First-principles data

* silver aluminum ditelluride (I-42d, no. 122): r²SCAN lowest zone-center optical phonon frequency (negative if imaginary) 31.83 cm⁻¹, average ε∞ 7.582, directionally averaged long-wavelength refractive index 2.754